Calculated properties

TlSe-type In0.5Ga0.5Te by r²SCAN+rVV10 => DOS at the Fermi level 0.049 per eV per atom
Zr5CoSb3 (P63/mcm) by r2SCAN => DOS at the Fermi level 0.53 per eV per atom
Ta5As4 (I4/m, No. 87) by r2SCAN => DOS at the Fermi level 0.29 per eV per atom
Y2In3Ga2 (Cmmm, No. 65) by r2SCAN => DOS at the Fermi level 0.50 per eV per atom